According to r2SCAN+rVV10, the band of the O-H stretch of weakly hydrogen-bonded OH bonded to Si (the higher in wavenumber of 2 such; one mode per cell) at the reacting site after the step Zn-O-H* + HfCl4 → Zn-O-HfCl3* + HCl (earlier: ZnMe2 binds at O-H and loses Me as CH4, then H2O replaces the grafted group's Me with OH, releasing CH4) on hydroxylated α-cristobalite SiO2(101) (single silanols, 4.9 OH/nm²) (lateral cell size 1.6 nm²) (remark: the product may have lower forms) has an average interatomic distance in the bonds that stretch of 0.963 Å, a bond-projected interatomic force constant in Cartesian coordinates of 49.5 eV/Å² and a H-bond length d(H···O) of 2.50 Å.